Task: estimate the HSE06 hybrid DFT result for Hf4Zr3Ti (space group Pmn2_1).
Answer: D(E) averaged from about 0.4 eV below to about 0.4 eV above EF 0.649 states/eV per atom

Task: estimate the MS2 result for the KBaSb(11-20) surface (space group P6_3/mmc) (6.0 Å film).
Answer: IP 2.49 eV

Task: estimate the GGA-PBEsol result for the Fe5Si(10-10) surface (space group P-3m1) (6.8 Å film).
Answer: calculated energy gap 0.00 eV

Task: estimate the GGA-PBEsol result for Mg3Pd2Au4Zn3 (space group Imm2).
Answer: transverse wave speed cT in a polycrystalline solid 1.476 km s⁻¹ and Debye temperature derived from elastic moduli 199.3 K

Task: estimate the r2SCAN meta-GGA result for a neutral Zr interstitial in SrZr2Pt2 (space group I4/mmm) (25-atom cell).
Answer: maximum displacement of a host atom from its unrelaxed position 0.635 angstrom

Q: What does DFT-LDA give for Hg substituting for Al in L12 TiAl3 (space group Pm-3m) (1 in 24)?
A: The D(E) averaged from about 0.4 eV below to about 0.4 eV above EF is 0.546 states/eV per atom.

Q: What does r2SCAN+rVV10 give for SrGe2IBr5 (space group Cm)?
A: The directionally averaged hole effective mass (harmonic mean) is 1.984 m₀ and the energy of mixing ΔE_mix (reference states: SrGe2Br6 and SrGe2I6, both in space group C2/m) is 0.163 meV atom⁻¹.

Q: What does r2SCAN meta-GGA give for a neutral missing Si atom (site 2 of 9) in Sn2Ge5Si9 (space group P1) (32-atom cell)?
A: The average displacement of first-nearest-neighbor atoms away from the defect site is -0.402 angstrom and the maximum displacement of a host atom from its unrelaxed position is 1.564 angstrom.

Q: What does rVV10 give for an As dopant on a Se site (next to 3 Ta) in HfTaS2Se2 (space group Cm) (1 in 12)?
A: The D(E) averaged from about 0.4 eV below to about 0.4 eV above EF is 0.342 states/eV per atom.

Task: estimate the r2SCAN+D3(BJ) result for Nb2CSe2 (space group C2/m).
Answer: mean atomic volume 17.3 Å3/atom

Task: estimate the HSE06 hybrid DFT result for a Si dopant on a C site (next to 1 Al) in Y5Al3C4 (space group P4/mbm) (1 in 16).
Answer: substitution energy E_sub 1.84 eV

Q: What does N12 give for Hf2WTiO8 (space group Pm)?
A: The D(E) averaged from about 0.4 eV below to about 0.4 eV above EF is 0.445 states/eV per atom and the highest spin moment of any atom is 0.005 Bohr magnetons.

Q: What does r2SCAN meta-GGA give for a W dopant on a Co site (6-fold site) in Hf4Co7Ge6 (space group Im-3m) (1 in 14)?
A: The length of lattice vector a is 7.818 angstrom, the mean dopant–neighbour distance over the 6 closest atoms is 2.564 angstrom and the lattice volume change on a per-atom basis is 1.488 %.

Task: estimate the r2SCAN meta-GGA result for a neutral interstitial H atom in Ba2GeNAs (space group P2_1/m) (40-atom cell).
Answer: maximum displacement of a host atom from its unrelaxed position 0.189 angstrom

Q: What does PET-OMat-S (machine-learned potential) give for the MnFe2PtNi2(110) surface (space group P4mm) (5.6 Å film) (remark: not the ground state)?
A: The surface formation energy is 2.08 J m-2.

Q: What does optB88-vdW give for the Al2SiTe(110) surface (space group I-42d) (18.9 Å film) (remark: doubtful: it includes the strain energy of another functional's geometry)?
A: The surface formation energy is 0.82 J m-2.

Task: estimate the LAK result for Sr2OsRhO6 (space group R-3).
Answer: highest spin moment of any atom 2.151 Bohr magnetons

Task: estimate the HSE06 hybrid DFT result for the (010) surface of V3B4 (space group Immm) (4.5 Å film) (remark: doubtful: it includes the strain energy of another functional's geometry).
Answer: surface formation energy 4.53 J m-2

Task: estimate the rVV10 result for a 2D sheet of Zr2VS4Te2 (space group Cm) (1 layer).
Answer: magnetization M 0.15 μ_B/atom

Task: estimate the GGA-PBEsol result for the CaScAuTe3(010) surface (space group P2_1/m) (10.3 Å film).
Answer: mean distance to the closest neighbouring atom 2.790 angstrom, film thickness t from the outermost nuclear positions 9.944 angstrom and shortest interatomic distance 2.637 angstrom

Task: estimate the SCAN+rVV10 result for a neutral Ir vacancy in Ti2IrGe2 (space group P4/mnc) (40-atom cell, from the pure elements) (remark: doubtful: it includes the strain energy of another functional's geometry).
Answer: energy of formation 2.45 eV

Task: estimate the r2SCAN+SOC result for the (10-11) surface of HfCu2 (space group P6/mmm) (15.6 Å film).
Answer: D(E) averaged from about 0.2 eV below to about 0.2 eV above EF 0.591 states/eV per atom

Task: estimate the HSE06 hybrid DFT result for CaLa2CBi (space group P4/mmm).
Answer: B0 61 GPa

Task: estimate the r2SCAN+rVV10 result for Bi substituting for Sn in Pb5SnS5Te (space group P3m1) (1 in 4).
Answer: length of lattice vector a 4.122 angstrom, cell parameter along the c axis 22.88 angstrom, mean dopant–neighbour distance over the 6 closest atoms 3.035 angstrom and lattice volume change on a per-atom basis -0.378 %

Task: estimate the GGA-PBEsol result for a Cd dopant on an Al site in Ca2AlO4 (space group I4/mmm) (1 in 5).
Answer: D(E) averaged from about 0.4 eV below to about 0.4 eV above EF 0.544 states/eV per atom

Q: What does r2SCAN+rVV10 give for a 2D sheet of AuInTe2 (space group Pccm) (2 layers)?
A: The EA is 4.30 eV.

Task: estimate the HSE06 hybrid DFT result for a vanadium dopant on a P site in Ag3PS4 (space group Pmn2_1) (1 in 4).
Answer: length of lattice vector a 7.763 angstrom, b-axis lattice constant 6.877 angstrom, cell parameter along the c axis 6.629 angstrom, mean dopant–neighbour distance over the 4 closest atoms 2.148 angstrom and lattice volume change on a per-atom basis 0.583 %

Task: estimate the HSE06 hybrid DFT result for a Nb dopant on a W site (next to 6 Mo and 2 W) in W5Mo7 (space group C2/m) (1 in 15) (remark: doubtful).
Answer: D(E) averaged from about 0.4 eV below to about 0.4 eV above EF 0.386 states/eV per atom

Q: What does GGA-PBEsol give for the Sr2ZrSnO6(010) surface (space group P2_1/c) (5.8 Å film)?
A: The EA is 2.21 eV.

Q: What does r2SCAN meta-GGA give for W substituting for In in thortveitite-type In2Ge2O7 (space group C2/m) (1 in 6)?
A: The length of lattice vector a is 6.719 angstrom, the b-axis lattice constant is 8.812 angstrom, the cell parameter along the c axis is 4.905 angstrom, the mean dopant–neighbour distance over the 6 closest atoms is 2.099 angstrom and the lattice volume change on a per-atom basis is -0.550 %.

Task: estimate the HSE12 result for a neutral missing Bi atom in AuBi2Sb (space group R-3m) (28-atom cell).
Answer: D(E) averaged from about 0.4 eV below to about 0.4 eV above EF 0.397 states/eV per atom

Q: What does GGA-PBEsol give for Sn3Ge3Se2S2Te2 (space group Cm)?
A: The formation energy from the elements is -0.29 eV atom⁻¹.